Computed values

With ωB97M-V//r2SCAN+rVV10, we obtain for Hf(NO3)4 adsorbed on a full inhibitor layer of (dimethylamino)trimethylsilane (bound by SiMe3(NMe2) + H* → SiC3H9* + C2H7N; 2.5 per nm²), less one molecule per cell, on amorphous HfO2 with 6.7 OH/nm² (1.19 nm² supercell) (remark: not checked against measurements; one patch of a glass that a learned potential made) a molecular E_ads, negative for exothermic adsorption of -2.42 eV.
Calculations on H2O adsorbed on a full inhibitor layer of HCOOH (bound by HCOOH → CHO2* + ½ H2; 7.4 per nm²) on W(110) (clean surface) (1.48 nm² supercell) with r2SCAN+rVV10 (remark: this method missed its lab check on layers' densities and losses) yield a molecular E_ads, negative for exothermic adsorption of -0.64 eV.
With RPBE//r2SCAN+rVV10, we obtain for tris(acetylacetonato)rhodium adsorbed on bare Ru(0001) (1.57 nm² cell) (remark: not checked against measurements; crowded by its periodic images; the adsorbed molecule has a nearly broken bond) a molecular E_ads, negative for exothermic adsorption of 1.16 eV.
Calculations on HfCl4 adsorbed on a full inhibitor layer of 3-hexyne (bound by hexyne + H* → C6H11*; 3.1 per nm²), less one molecule per cell, on TiN(111) ending in a complete oxygen layer at the would-be nitrogen sites, with every third O atom bonded to H (1.62 nm² supercell) with rev-vdW-DF2//r2SCAN+rVV10 (remark: not checked against measurements) yield a molecular E_ads, negative for exothermic adsorption of -0.46 eV.